Simulation summary

1. clean Ni(111), ordered monolayer of the carboxylic acid C9H18O2 (R-COOH → RCOO* + ½ H2, R = octyl), 4.81 molecules per square nanometre, with 1 in the computational cell: optB88-vdW on rev-vdW-DF2 geometries (remark: not checked against measurements) per-molecule reaction energy ΔE_r (from the uncoated surface and gaseous reactant, ΔE_r < 0 favorable) -1.87 eV
2. elementary step SiIN(C(CH₃)(NCH(CH₃)₂))(CH(CH₃)₂)(ads) → iPr-amd(ads) + SiI(ads) on NiSi(010) with Ni/Si termination, indexed with axes b < a < c, iPr-amd: N,N'-diisopropylacetamidinate: harmonic transition-state theory on r2SCAN+rVV10//rev-vdW-DF2 (remark: the same calculation in rev-vdW-DF2 missed its lab check on barriers; the surface itself rearranges; only an estimate, as no saddle converged) log10 k_f(200 °C) in s⁻¹ 11.7, log10 k_f(300 °C) in s⁻¹ 12.0, log10 k_f(400 °C) in s⁻¹ 12.2, log10 of the reverse rate constant in s⁻¹ at 300 °C, per site at unit coverages 4.6
3. 4H-SiC (P6₃mc, No. 186), Cl at the C position neighboring Be at the Si position, hexagonal C site plus cubic (k) Si site, M(q = 0) = 1 μ_B, M(q = -1) = 0 μ_B: DD-r2SCAN (remark: depends on the cell's size; such values missed their lab check) spectral width of the emission at T = 0 K (h⁺ capture, initial q = -1) 0.50 eV
4. clean W(110), surface W atom (bonded to H and 10 W, and to O of the adsorbate; 0.1 Å above the adsorbate-free surface's top heavy atom) beside the adsorbed product of the step H2O → OH* + H* (H2O dissociates at a bond to H), coverage = 0.88/nm2: r2SCAN on r2SCAN+rVV10 geometries (remark: the product may have lower forms) Bader atomic charge q(W) in the electronic ground state 0.29 e, QTAIM charge of W in the presence of the core hole, including the hole's charge -0.26 e